hybrid DFT (HSE06) run on BaMn(PO4)2 [C2/m] finished: calculated band gap = 3.39 eV
hybrid DFT (HSE06) run on Cs2KGaCl6 [Fm-3m] finished: calculated band gap = 4.95 eV
hybrid DFT (HSE06) run on CsNpAu2Sb2 [P-3m1] finished: calculated band gap = 0.00 eV
r2SCAN+U run on SrEuNiO2Br2 [I4mm] finished: calculated band gap = 0.11 eV
hybrid DFT (HSE06) run on Sc4Bi3As [Cmmm] finished: calculated band gap = 0.00 eV
hybrid DFT (HSE06) run on CsBiP2S6 [P21] finished: calculated band gap = 3.24 eV
hybrid DFT (HSE06) run on CsRbAu2Se2 [Amm2] finished: calculated band gap = 2.57 eV
hybrid DFT (HSE06) run on C20H18N4NiO6 [P-1] finished: calculated band gap = 4.38 eV
r2SCAN+rVV10 run on Ca2InGaTe5 [Cmc2_1] finished: calculated band gap = 0.79 eV
hybrid DFT (HSE06) run on ReS2O9Cl [P-1] finished: calculated band gap = 4.02 eV
hybrid DFT (HSE06) run on C6H4BF3N2Se [P-1] finished: calculated band gap = 2.69 eV
r2SCAN+rVV10 run on C12H12ClCuN5O6 [P-1] finished: calculated band gap = 1.92 eV
hybrid DFT (HSE06) run on TiPd6Sn [P4/mmm] finished: calculated band gap = 0.00 eV
hybrid DFT (HSE06) run on LaRuIrGe2 [I-4m2] finished: calculated band gap = 0.00 eV
hybrid DFT (HSE06) run on Ca2PbTeO6 [R3] finished: calculated band gap = 3.85 eV
hybrid DFT (HSE06) run on Fe2ZrI8 [C2/m] finished: calculated band gap = 2.34 eV
hybrid DFT (HSE06) run on CaAg2(CO3)2 [P-3] finished: calculated band gap = 3.94 eV
hybrid DFT (HSE06) run on AcZnAsO [P4/nmm] finished: calculated band gap = 1.10 eV
hybrid DFT (HSE06) run on C10H12F2O2S [P2_1] finished: calculated band gap = 4.58 eV
r2SCAN+rVV10 run on W2MoTe4Se2 [P3m1] finished: calculated band gap = 0.21 eV
hybrid DFT (HSE06) run on Ca2PtSnO6 [P2_1/c] finished: calculated band gap = 2.76 eV
hybrid DFT (HSE06) run on MgCuSb [P63/mmc] finished: calculated band gap = 0.00 eV
hybrid DFT (HSE06) run on NiP4O12 [C2/c] finished: calculated band gap = 2.35 eV
r2SCAN+rVV10 run on RbLiTlI3 [P21/m] finished: calculated band gap = 3.45 eV